r²SCAN gives interfacial Cl at coincident Ru(0001)/3C-SiC(111) (Si-terminated) (substituting at the most open Ru lattice site, areal density one solute per 0.76 nm², 4:3 cell matching, rotation angle 30°, SiC in-plane strains of 1.4% and 1.4%) (remark: not checked against measurements; an idealized interface, with no sites tried inside the SiC) a solute segregation energy, referenced to a substitutional site in bulk Ru (negative values favour segregation) of -1.27 eV.

r²SCAN predicts that the F-doped (10-12)[1-210] symmetric tilt GB in hcp Ru (substitutional at a Ru site 1.9 Å from the GB plane, one solute per 0.69 nm²) (remark: this method missed its lab check) has a solute segregation energy, referenced to a substitutional site in bulk Ru (negative values favour segregation) of -0.83 eV.

r²SCAN gives Mo at the coincidence interface of Ru(0001) with Ti-terminated TiN(111) (one solute atom per 1.01 nm², matched at 16:13 surface cells, rotated by 13.9°, TiN strained by 0.3% and 0.3%) (remark: not checked against measurements; an idealized interface, with no sites tried inside the TiN) a minimum segregation energy over all sites, relative to a substitutional site in bulk Ru (negative if bound) of -0.11 eV.

PBEsol predicts that Mg at the coincidence interface between Ru(0001) and β-Si3N4(0001) (one impurity atom per 1.58 nm², near-coincidence match of 25:3 surface cells, in-plane rotation 30°, misfit accommodated by straining Si3N4 2.6% and 2.6%) (remark: not checked against measurements; an idealized interface, with no sites tried inside the Si3N4) has a minimum segregation energy over all sites, relative to a substitutional site in bulk Ru (negative if bound) of -2.08 eV.

r²SCAN gives Cu at the coincidence interface of Ru(0001) with N-terminated wurtzite AlN(000-1) (one solute atom per 0.76 nm², matched at 4:3 surface cells, rotated by 30°, AlN strained by 0.5% and 0.5%) (remark: not checked against measurements; an idealized interface, with no sites tried inside the AlN) a minimum segregation energy over all sites, relative to a substitutional site in bulk Ru (negative if bound) of -0.64 eV.

r²SCAN gives Ta at the coincidence interface of Ru(0001) with O-terminated α-quartz SiO2(0001) (substituting on the most compressed Ru site, one solute atom per 0.82 nm², matched at 13:4 surface cells, rotated by 13.9°, SiO2 strained by -0.9% and -0.9%) (remark: not checked against measurements; an idealized interface, with no sites tried inside the SiO2; a lower, rearranged form isn't counted) a solute segregation energy, referenced to a substitutional site in bulk Ru (negative values favour segregation) of -1.85 eV.